Computed values

* rhombohedral LaGaO3 (R-3c), +3.6% shear strain between [0001] and [1-100]: OFR2 (remark: doubtful) hole mass (harmonic mean over directions) 1.329 m_e
* AuCl3 (P21/c), +1% biaxial strain in (001), no Poisson relaxation: rev-vdW-DF2 (remark: doubtful) hole mass (harmonic mean over directions) 1.998 m_e
* C7H7ClN2S (P-1), pressure: 2 GPa: HSE06+D3 (remark: doubtful) hole mass (harmonic mean over directions) 2.265 m_e
* CsGeN (P4/nmm): PBEsol hole mass (harmonic mean over directions) 2.203 m_e, shear modulus (Hill average) 5.21 GPa, Young's modulus (Hill average) 13.06 GPa, Poisson's ratio (Hill average) 0.254, longitudinal speed of sound in a polycrystal 2.010 km/s
* BeMg3S4 (I-42m): r2SCAN hole mass (harmonic mean over directions) 0.677 m_e, shear modulus (Hill average) 28.08 GPa, Young's modulus (Hill average) 74.13 GPa, elastic constant C11 92.81 GPa, elastic constant C12 56.55 GPa
* CdLaPS (R-3m), sheared by +1.8% between the [0001] and [1-100] axes: r2SCAN hole mass (harmonic mean over directions) 0.937 m_e, energy relative to the unstrained cell 0.796 meV/atom, shear stress 0.565 GPa
* C2SiTi (P63mc): mBJ hole mass (harmonic mean over directions) 1.686 m_e
* Lu2NbO7Y (Cmcm): PBEsol hole mass (harmonic mean over directions) 2.404 m_e